thermal ALD of CuAl2 on Al/Cu-terminated θ-CuAl2(101) from Cu(hfac)(vtms), then Al(CH3)3, then H2 (doses: 10 Pa for 2 s then 100 Pa for 10 s then 100 Pa for 10 s, with 5 s purges, hfac: hexafluoroacetylacetonate, vtms: vinyltrimethylsilane, SiC5H12) was studied in a mean-field microkinetic model on rev-vdW-DF2 (worse than guessing on published processes) (remark: this model missed its lab check; the precursor already loosens a ligand as it lands; the model has no sink for the precursor's carbon, so any that stays limits growth; saturation is unsure, as dense layers rebuild the surface; no growth of CuAl2, with solid C favoured; that may be false, as this functional puts deposition too far uphill), where its net Al atom uptake per ALD cycle at 200 °C equals 0.00 atoms/nm², its net Cu atom uptake per ALD cycle at 200 °C equals 0.00 atoms/nm², its net Al atom uptake per ALD cycle at 300 °C equals 0.029 atoms/nm² and its net Cu atom uptake per ALD cycle at 300 °C equals 0.023 atoms/nm².